Calculated properties

SnGeCr2Te6, sheet by PET-OMat-S (machine-learned potential) (remark: doubtful: the cell and its end members may not have kept one structure) -> E_mix (reference: GeCrTe3 and SnCrTe3 sheets of the same type) 4.504 meV atom⁻¹